[DFT-PBEsol] monoclinic YCuSe2 (P2/m): average volume per atom = 22.2 Å3/atom
[DFT-r2SCAN] tetragonal Ta4Rh (110) (I4/m), 10.1-Å-thick slab: average DOS within approximately ±0.2 eV of the Fermi level = 1.166 states/eV per atom
[DFT-HSE06] rhombohedral Al2MoW4 (R-3m): E_f = 0.05 eV/atom
[BEEF-vdW] tetragonal ordered CoGe0.2Si0.8 (110) (P4/m), 4.5-Å-thick slab: average DOS within approximately ±0.2 eV of the Fermi level = 0.933 states/eV per atom
[DFT-r2SCAN] Sr2CuO3 (Immm), La substituting for Sr, 1 in 10 (remark: doubtful): substitution energy E_sub = -1.65 eV
[DFT-PBEsol] Ca2BiF (P21/c), (001) surface, 13.8 Å film: specific surface energy = 0.42 J/m²
[DFT-r2SCAN] tetragonal VCoPt14 (P4/mmm): a = 5.497 angstrom, c = 7.915 angstrom
[MS0] trigonal LiCrSe2 (11-20) (P-3m1), 10.9-Å-thick slab: maximum local spin moment = 3.031 μ_B
[DFT-r2SCAN] tetragonal RuIr2Co (110) (P4/mmm), 5.7-Å-thick slab (remark: doubtful): specific surface energy = 3.07 J/m²
[DFT-r2SCAN] Hf6CuGa2 (P-62m), Si substituting for Ga, 1 in 6: average DOS within approximately ±0.4 eV of the Fermi level = 0.819 states/eV per atom
[DFT-r2SCAN] CaYIr2Ga (Imm2), (100) surface, 10.1 Å film: specific surface energy = 1.35 J/m²
[DFT-HSE06] rhombohedral Sc4IrNi2Cu (R-3m), Fe_Ni, x_Fe = 12.5%: average DOS within approximately ±0.4 eV of the Fermi level = 0.440 states/eV per atom